Calculated properties

CuAu-ordered Ga0.5Al0.5As in P-4m2, No. 115, substitutional Rh on the Al site (Rh_{Al}), an ordered alloy by DFT-r2SCAN => Bader charge on Rh for defect charge state q = +2 -0.04 e, Bader charge on Rh for defect charge state q = +1 -0.04 e, Bader charge on Rh for defect charge state q = -1 -0.01 e, Bader charge on Rh for defect charge state q = -2 -0.14 e
ordered ZnSe0.25S0.75 in P-43m, No. 215, substitutional Rh on the Zn site (Rh_{Zn}), an ordered alloy by DFT-r2SCAN => Bader charge on Rh for defect charge state q = +2 0.59 e, Bader charge on Rh for defect charge state q = 0 0.56 e, Bader charge on Rh for defect charge state q = -1 0.32 e